Calculations on the gas-phase dissociative ionization e⁻ + SiMe2(iBu) → SiMe2 + iBu⁺ (rearranged) + 2 e⁻ with B2GP-PLYP-D3(BJ)//ωB97X-D3(BJ) (remark: not checked against measurements) yield a reaction threshold energy from thermochemistry at 0 K of 9.05 eV.